{"compound": "cubic V6CoPd", "space_group": "Pm-3", "method": "r²SCAN", "Fermi-level density of states [per eV per atom]": 0.97}
{"compound": "La4YTe5", "space_group": "I4/mmm", "method": "r2SCAN+rVV10", "Im ε_inter at ħω = 3 eV": 2.1, "Im ε_inter at ħω = 5 eV": 9.5}
{"compound": "tetragonal K2CaSnSe4", "space_group": "I-42m", "method": "r2SCAN+rVV10 shifted to the HSE06 gap", "refractive index at 589 nm (E ⊥ c)": 2.41, "refractive index at 589 nm for light polarized along c": 2.52}
{"compound": "monoclinic AgWO4", "space_group": "P2/c", "method": "r²SCAN", "absolute local spin moment on Ag including SOC [μB]": 0.40}